| formula | case | method | remark | result |
|---|---|---|---|---|
| bare InP(110) | N atom (bonded to 2 C and Si, and to In of the surface) of intact adsorbed SiMe2(NMe2)2, coverage 0.68 per nm² | HSE06 ΔSCF on r²SCAN+rVV10 geometries | its lab check passed, but had no case like this | binding energy Eb of the nitrogen 1s level with respect to the vacuum level of the surface without adsorbates (calibrated to one measured line) 404.10 eV |
| amorphous HfO2 with 6.7 OH per nm² | N atom (in C6H19AlN3; bonded to H, 2 C and Al; donating an H bond to O) of reacted Al(NMe2)3 (turned into C6H19AlN3 (with H from the slab, on Hf and O)), coverage 0.84 per nm² | r²SCAN ΔSCF on r²SCAN+rVV10 geometries | its lab check passed, but had no case like this; one small patch, and a learned potential made the glass; other products may be lower | binding energy Eb of the nitrogen 1s level with respect to the vacuum level of the surface without adsorbates (calibrated to one measured line) 405.29 eV |
| pristine p(2×2)-reconstructed Ge(100) with buckled dimers | N atom (bonded to 2 C and Hf; one of 2 alike) of intact adsorbed Hf(NMe2)4, 0.78 nm⁻² coverage | PBEsol ΔSCF on r²SCAN+rVV10 geometries | its lab check passed, but had no case like this | binding energy Eb of the nitrogen 1s level with respect to the vacuum level of the surface without adsorbates (calibrated to one measured line) 403.21 eV |
| bare β-Si3N4(0001) | surface N atom (bonded to 3 Si; 0.4 Å below the adsorbate-free surface's top heavy atom; N-Si 1.68 to 1.78 Å) beside reacted SF6 (split into F2S (on N) and 4 × F (on Si)), coverage 0.67 per nm² | PBEsol ΔSCF on r²SCAN+rVV10 geometries | its lab check passed, but had no case like this; the surface is metastable, as it has a lower form; other products may be lower | binding energy Eb of the nitrogen 1s level with respect to the vacuum level of the surface without adsorbates (calibrated to one measured line) 403.30 eV; nitrogen 1s core-electron binding energy shift (ΔCEBE) from the same level in the substrate 0.49 eV |
| hydroxylated monoclinic ZrO2 (-111) facet with 4.5 μ-OH groups per nm² | N atom (bonded to 2 C) of intact adsorbed 1,2,4-triazole, 0.75 nm⁻² coverage | PBEsol ΔSCF on r²SCAN+rVV10 geometries | its lab check passed, but had no case like this | binding energy Eb of the nitrogen 1s level with respect to the vacuum level of the surface without adsorbates (calibrated to one measured line) 404.20 eV |
| (0001) surface of ruthenium with every fcc hollow occupied by one hydrogen atom | N atom (bonded to 2 C and Si; N-C 1.48 Å, N-Si 1.77 Å) of intact adsorbed SiH2(NEt2)2, 0.63 nm⁻² coverage | RPBE ΔSCF on r²SCAN+rVV10 geometries | its lab check passed, but had no case like this; at best metastable, as a reacted form is lower | EB(N 1s) (EF = 0, calibrated to one experimental line) 398.14 eV |
| MgO(111) (hydroxylated, bridging OH: 13.1 nm⁻²) | N atom (bonded to 2 C and Hf) of intact adsorbed Hf(NMe2)4, 1.09 nm⁻² coverage | r²SCAN ΔSCF on r²SCAN+rVV10 geometries | its lab check passed, but had no case like this | binding energy Eb of the nitrogen 1s level with respect to the vacuum level of the surface without adsorbates (calibrated to one measured line) 400.42 eV |
| OH-terminated anatase TiO2(001) (4.7 terminal OH nm⁻²) | N atom (in C8H20N2Ti; bonded to 2 C and Ti; one of 2 alike) of the adsorbed product of the step O-H* + O-Ti(NEt2)3* → (O)2Ti(NEt2)2* + HNEt2 (earlier: Ti(NEt2)4 binds at O-H and loses NEt2 as HNEt2), 0.78 nm⁻² coverage | r²SCAN ΔSCF on r²SCAN+rVV10 geometries | its lab check passed, but had no case like this; the real surface's full reconstruction is left out; the product may have lower forms | binding energy Eb of the nitrogen 1s level with respect to the vacuum level of the surface without adsorbates (calibrated to one measured line) 402.98 eV |
| a-Al2O3 (7.2 OH/nm²) | N atom (in C12H31MoN4; bonded to H, 2 C and Mo; donating an H bond to O) of reacted Mo(NtBu)2(NMe2)2 (turned into C12H31MoN4 (with H from the slab, on O)), 0.45 nm⁻² coverage | r²SCAN ΔSCF on r²SCAN+rVV10 geometries | its lab check passed, but had no case like this; one small patch, and a learned potential made the glass; the surface is metastable, as it has a lower form; other products may be lower | binding energy Eb of the nitrogen 1s level with respect to the vacuum level of the surface without adsorbates (calibrated to one measured line) 405.04 eV |
| bare TiN(100) | N atom (bonded to 2 C and Hf, and to Ti of the surface; one of 3 alike) of intact adsorbed Hf(NEtMe)4, coverage 0.56 per nm² | r²SCAN ΔSCF on r²SCAN+rVV10 geometries | its lab check passed, but had no case like this; the hole is probably overscreened in this small cell | EB(N 1s) (EF = 0, calibrated to one experimental line) 399.18 eV; nitrogen 1s core-electron binding energy shift (ΔCEBE) from the same level in the substrate 1.96 eV; N 1s XPS shift due to final-state effects, measured from the substrate's own peak 1.17 eV |
| hydroxylated β-Ga2O3(010), with 5.8 terminal OH and 5.8 bridging OH per nm² | N atom (in C11H25HfN3; bonded to 2 C and Hf) of reacted HfCp(NMe2)3 (turned into C11H25HfN3 (with H2 from the slab, on O)), coverage 0.73 per nm² | HSE06 ΔSCF on r²SCAN+rVV10 geometries | its lab check passed, but had no case like this; other products may be lower | binding energy Eb of the nitrogen 1s level with respect to the vacuum level of the surface without adsorbates (calibrated to one measured line) 403.12 eV |
| (101) surface of α-cristobalite SiO2 with a single-silanol density of 4.9 nm⁻² | N atom (in C6H17N3Zr; bonded to 2 C and Zr; one of 2 alike) of the adsorbed product of the step O-Zr(NMe2)3* + O → O-Zr(NMe2)2(NMeCH2)* + OH (earlier: Zr(NMe2)4 binds at O-H and loses NMe2 as HNMe2), 0.61 nm⁻² coverage | PBEsol ΔSCF on r²SCAN+rVV10 geometries | its lab check passed, but had no case like this; the product may have lower forms | binding energy Eb of the nitrogen 1s level with respect to the vacuum level of the surface without adsorbates (calibrated to one measured line) 402.88 eV |
| structurally distorted (100)-oriented cubic TaN with a bare surface | surface N atom (bonded to 5 Ta, and to Si of the adsorbate; 0.6 Å below the adsorbate-free surface's top heavy atom) beside intact adsorbed SiH2(NHtBu)2, 0.65 nm⁻² coverage | PBEsol ΔSCF on r²SCAN+rVV10 geometries | its lab check passed, but had no case like this; the thin slab distorts; the surface is metastable, as it has a lower form; the slab is probably too thin, so it may be 0.4 eV off | EB(N 1s) (EF = 0, calibrated to one experimental line) 398.29 eV; nitrogen 1s core-electron binding energy shift (ΔCEBE) from the same level in the substrate -0.35 eV |
| amorphous Al2O3 capacitor with TaN(001) electrodes and 4.8 excess O atoms per nm² | N atom (bonded to 6 Ta at 2.19 to 2.29 Å; 3.1 Å from the defect's centre; 2.3 Å into the electrode from the electrode's outer plane) at an N vacancy (in the electrode's outer plane) in a stack | PBEsol ΔSCF on r²SCAN geometries | atoms' shifts narrowly missed their lab check; one small model of the interface; the stack has a lower, rebuilt form | N 1s core-electron binding energy (CEBE) from the Fermi level, with one-line calibration to experiment 398.16 eV; N 1s core-electron binding energy (CEBE) minus its mean inside the electrode without the defect -0.27 eV; N 1s binding energy shift due to initial-state effects, relative to the line averaged over the electrode interior before the defect is introduced -0.20 eV; N 1s final-state shift vs. the mean peak position in the electrode interior in the absence of the defect -0.07 eV |
| bare W(110) | N atom (bonded to 2 C and Zr) of intact adsorbed Zr(NMe2)4, coverage 0.88 per nm² | r²SCAN ΔSCF on r²SCAN+rVV10 geometries | its lab check passed, but had no case like this; at best metastable, as a reacted form is lower; the hole is probably overscreened in this small cell; a charge-transfer final state, so the main line may lie higher | EB(N 1s) (EF = 0, calibrated to one experimental line) 398.17 eV |
| bare Pd(111) | N atom (bonded to 2 C and Hf, and to Pd of the surface; one of 2 alike) of intact adsorbed Hf(NMe2)4, coverage 0.95 per nm² | r²SCAN ΔSCF on r²SCAN+rVV10 geometries | its lab check passed, but had no case like this | EB(N 1s) (EF = 0, calibrated to one experimental line) 397.73 eV |